Calculated properties

formula	symmetry	system	functional	result	measured
CF₅NS₂	P1̄	(100) in-plane biaxial strain of -1%	r2SCAN0	computed band gap 5.69 eV	-
lithium calcium ruthenium oxide LiCa₂RuO₆	I4/m	-	N12	magnetic moment per atom 0.08 Bohr magnetons per atom	-
zirconium gallium phosphide Zr₆GaP₂	P6̄2m	-	r2SCAN+D3(BJ)-ATM+SOC	DOS within ~0.2 eV of EF 0.302 states/eV per atom	-
titanium niobium germanide Ti₂Nb₂Ge₃	R3̄m	-	OFR2	DOS within ~0.2 eV of EF 0.386 states/eV per atom	-
Sr₂SOCl₂	C2	-	HSE06+D3	computed Eg^dir 3.869 eV	-
intermetallic CoPtSn₈	C222	-	r2SCAN	formation energy per atom -0.07 eV/atom	-
TlGaSeTe	P6̄m2	(0001) in-plane biaxial strain of -4.5%	rev-vdW-DF2	mean in-plane stress (negative in compression) -0.153 GPa	-
FeSi-type ZrSb	-	-	optB88-vdW	DOS within ~0.2 eV of EF 0.418 states/eV per atom	-
scandium platinum antimonide ScPt₅Sb	P4/mmm	under uniaxial strain of +1.2% in the [100] direction	OFR2	DOS within ~0.2 eV of EF 0.163 states/eV per atom; elastic strain energy 1.210 meV/atom; applied uniaxial stress (σ > 0 for tension) 1.937 GPa	-
Sn₂Si₆C₇Ge	R3m	-	GFN1-xTB (tight binding)	DOS within ~0.4 eV of EF 0.066 states/eV per atom	-
mercury cadmium sulfide HgCdS₂	R3m	-	PET-OMAD-S (machine-learned potential)	average volume per atom 25.0 A^3/atom	-
fluorite-type tin(IV) oxide	-	-	r2SCAN	B0 227 GPa	SnO2 (cassiterite (rutile structure), P42/mnm): bulk modulus = 212.3 GPa (298 K, adiabatic)
Sr2AlNbO6	Fm-3m	-	PBEsol	average volume per atom 11.7 A^3/atom	-
alpha′-digallium trisulfide	Cc	(001) in-plane biaxial strain of +3.6%	HSEsol	computed band gap 2.82 eV	unstrained Ga2S3 (Cc): band gap = 2.8 eV
Rb₂MnFeC₆N₆	Fm3̄m	at the lattice parameters of Cs₂MnFeC₆N₆	PBEsol	DOS within ~0.4 eV of EF 0.265 states/eV per atom; spin polarization ratio near the Fermi energy -91.53 %; isotropic shear modulus μ (Hill approximation) 27.51 GPa; Hill-averaged Young's modulus 74.64 GPa; elastic stiffness constant C11 234.5 GPa; elastic stiffness constant C12 12.71 GPa	-
intermetallic CdLaAu₂Zn₂	C2/m	at the lattice parameters of MgLaAu₂Zn₂	r2SCAN	DOS within ~0.2 eV of EF 0.497 states/eV per atom; isotropic shear modulus μ (Hill approximation) 27.16 GPa; Hill-averaged Young's modulus 74.25 GPa; VRH Poisson's ratio 0.367; vL (polycrystal) 3.509 km/s; speed of sound (shear waves, polycrystal) 1.609 km/s	-